DFT results

1. freestanding (011)-oriented nonpolar Pbcn Hf0.5Zr0.5O2 thin film with a thickness of 3 cation layers, indexed on a 4.9 × 5.7 × 5.2 Å cell, Hf and Zr in alternate planes, bare: HSE06 on r²SCAN+rVV10 geometries (remark: not checked against measurements; it may have no barrier to the lower form; only metastable; the k-mesh can miss a band edge) electron affinity (E_vac − bulk E_C), higher-E_vac face 1.56 eV, electron affinity measured from the bulk E_C to the lower of the two surface vacuum levels 1.11 eV
2. unsupported (001) nanosheet comprising 6 cationic layers of t-HfO2 (P42/nmc), indexed on a 3.6 × 3.6 × 5.2 Å cell, 2×1 cell, bare: one-shot HSE06 on r²SCAN+rVV10 orbitals and geometries (remark: not checked against measurements; it may have no barrier to the lower form; only metastable; the k-mesh can miss a band edge) electron affinity from the bulk CBM, averaged over both surfaces 2.67 eV
3. free-standing (011) slab of polar orthorhombic (Pca21) ZrO2 with 4 cation layers, polar axis c, with 1 × (F⁻ added on the positive face and O replaced by F on the negative face) per 38 Å² cell: one-shot HSE06 on r²SCAN+rVV10 orbitals and geometries (remark: not checked against measurements; the k-mesh can miss a band edge) electron affinity from the bulk CBM at the positive polar surface 3.57 eV, EA (bulk band edge, negative polar face) 1.77 eV